CaZn (space group No. 62)
functional: r²SCAN
DOS at E$_F$: 0.67 per eV per atom

PbInAlCl$_6$ (space group No. 149)
functional: r2SCAN+rVV10
electron effective mass for density of states calculations: 1.0 mₑ
N$_C$ (300 K): 2.5e+19 per cm³
spacing of the two lowest CBs: 0.98 eV
hole mass: 1.0 mₑ
valence-band density-of-states effective mass: 1.5 mₑ
valence-band effective DOS at 300 K: 4.8e+19 per cm³

Cu3Au2 (space group C2/m)
functional: r²SCAN
11 component of the elastic stiffness tensor in Voigt notation: 188 GPa
12 component of the elastic stiffness tensor in Voigt notation: 151 GPa
13 component of the elastic stiffness tensor in Voigt notation: 127 GPa
22 component of the elastic stiffness tensor in Voigt notation: 181 GPa
23 component of the elastic stiffness tensor in Voigt notation: 146 GPa
33 component of the elastic stiffness tensor in Voigt notation: 201 GPa

NaScP$_2$S$_6$ (space group No. 43)
functional: r²SCAN
V$_{zz}$(Na): -0.32 ×10²¹ V/m²
quadrupole asymmetry parameter for sodium: 0.38
modulus of the sodium nuclear quadrupole coupling e²Qq/h: 0.798 MHz
frequency of the uppermost Na NQR line: 0.409 MHz
V$_{zz}$(Sc): -0.35 ×10²¹ V/m²
quadrupole asymmetry parameter for scandium: 0.71